First-principles data

Compound; Space group; Method; Density of states within about 0.4 eV of the Fermi level [states/eV per atom]
Sr2AgAu5Ga8; I4mm; r2SCAN; 0.342